We ran DFT (PBEsol) on TiMo4Cr3N8 (P3m1, No. 156) and found that its volume per atom is 9.1 Å³ per atom.